{"compound": "monoclinic EuBO3", "space_group": "No. 14", "method": "HSE06", "calculated direct band gap [eV]": 3.22}
{"compound": "Mn2SiO4 olivine", "method": "r2SCAN+U", "ΔEf [eV/atom]": -2.53, "observed": "formation enthalpy = -413.5 kcal/mol (tephroite, 298 K)"}
{"compound": "monoclinic LiAgZnGeO4", "space_group": "No. 7", "method": "derived from HSE06, and from the study of doping limits (r2SCAN, against HSE06's band edges)", "doping-limit window width [eV]": 0.95}
{"compound": "trigonal HgAl2Se2", "space_group": "No. 164", "method": "r2SCAN+rVV10", "ΔEf [eV/atom]": -0.59}
{"compound": "triclinic TlBi4V5W4O32", "space_group": "No. 1", "method": "r2SCAN+rVV10", "magnetization M [μ_B/atom]": 0.00}
{"compound": "CaMgS2", "space_group": "R-3m", "method": "r2SCAN+rVV10", "volumetric mass density [g/cm3]": 2.66, "E_compound − E_competing phases [meV per atom]": 27, "cohesive energy [eV/atom]": 4.61}
{"compound": "trigonal Rb2ScInO4", "space_group": "No. 164", "method": "HSE06", "calculated electronic band gap [eV]": 4.23}
{"compound": "trigonal MgPt2Al2", "space_group": "No. 164", "method": "HSE06", "calculated electronic band gap [eV]": 0.00}
{"compound": "tetragonal Pd4GaAl4", "space_group": "No. 116", "method": "r2SCAN", "mean atomic volume [Å^3/atom]": 16.6}
{"compound": "SnSi9", "space_group": "C2/m", "method": "r2SCAN", "shear modulus [GPa]": 62, "Young's modulus E [GPa]": 150}
{"compound": "trigonal HgTiTeO6", "space_group": "No. 149", "method": "r2SCAN+rVV10", "magnetization M [μ_B/atom]": 0.00}
{"compound": "MnP-type MoAs", "method": "HSE06", "calculated electronic band gap [eV]": 0.00}
{"compound": "tetragonal CuTcO4", "space_group": "No. 88", "method": "r2SCAN", "bulk modulus B [GPa]": 37}
{"compound": "orthorhombic BaBeO2", "space_group": "No. 64", "method": "r2SCAN+rVV10", "bulk modulus B [GPa]": 112}
{"compound": "trigonal GeSi4H2", "space_group": "No. 164", "method": "r2SCAN+D4", "Young's modulus E [GPa]": 68}
{"compound": "tetragonal Mg3Mo2F12", "space_group": "No. 113", "method": "HSE06", "calculated electronic band gap [eV]": 3.91}